Q: What does r2SCAN+rVV10 give for (dimethylamino)trimethylsilane adsorbed on Cu(100), with half a layer of Cl in fourfold hollows (c(2×2)) (1.01 nm² periodic slab model) (remark: not checked against measurements)?
A: The molecular adsorption energy (negative if bound) is -0.58 eV.

Q: What does r2SCAN+rVV10 give for bis(cyclopentadienyl)ruthenium adsorbed on β-Si3N4(0001) with 6.0 OH and 6.0 NH per nm² (1.50 nm² cell) (remark: not checked against measurements; the slab has a lower form)?
A: The molecular adsorption energy (negative if bound) is -0.68 eV.

Task: estimate the r2SCAN+rVV10 result for tetrakis(ethylmethylamido)hafnium adsorbed on a full inhibitor layer of butylphosphonic acid (bound by BuPO3H2 → PC4H10O3* + ½ H2; 5.7 per nm²) on clean (0001) surface of ruthenium (1.57 nm² periodic slab model) (remark: not checked against measurements; the reference layer relaxed to a lower form).
Answer: molecular adsorption energy (negative if bound) -0.68 eV

Task: estimate the optB88-vdW//r2SCAN+rVV10 result for bis(ethylcyclopentadienyl)ruthenium adsorbed on a full inhibitor layer of dichlorodimethylsilane (bound by SiMe2Cl2 + H* → SiC2H6Cl* + HCl; 2.8 per nm²), less one molecule per cell, on amorphous SiO2 with 4.1 OH per nm² (1.45 nm² cell) (remark: not checked against measurements; one patch of a glass that a learned potential made; the slab has a lower form).
Answer: molecular adsorption energy (negative if bound) -1.15 eV

Q: What does r2SCAN+rVV10 give for MoCl5 adsorbed on a full inhibitor layer of 1,3-dimethylimidazol-2-ylidene (bound by IMe → C5H7N2* + ½ H2; 3.4 per nm²), less one molecule per cell, on clean (110) surface of tungsten (1.48 nm² periodic slab model) (remark: not checked against measurements)?
A: The molecular adsorption energy (negative if bound) is -4.65 eV.

Task: estimate the r2SCAN+rVV10 result for MoO2Br2 adsorbed on bare C54-phase TiSi₂(001) (1.57 nm² periodic slab model) (remark: not checked against measurements; includes a rearrangement of the surface; the slab has a lower form).
Answer: molecular adsorption energy (negative if bound) -5.81 eV

Task: estimate the ωB97M-V//r2SCAN+rVV10 result for Mo(CO)6 adsorbed on a full inhibitor layer of butyltrihydroxysilane (bound by Si(nBu)(OH)3 + OH* → SiC4H11O3* + H2O; 3.6 per nm²), less one molecule per cell, on OH-terminated amorphous Al₂O₃ (7.2 OH nm⁻²) (1.11 nm² periodic slab model) (remark: not checked against measurements; one patch of a glass that a learned potential made; the reference layer relaxed to a lower form; the slab has a lower form).
Answer: molecular adsorption energy (negative if bound) -0.81 eV

Task: estimate the HSE06-D3(BJ)//r2SCAN+rVV10 result for MoCl5 adsorbed on a full inhibitor layer of butanethiol (bound by BuSH + OH* → C4H9S* + H2O; 2.7 per nm²) on amorphous TiO2 with 4.1 OH per nm² (1.46 nm² cell) (remark: not checked against measurements; one patch of a glass that a learned potential made).
Answer: molecular adsorption energy (negative if bound) -1.83 eV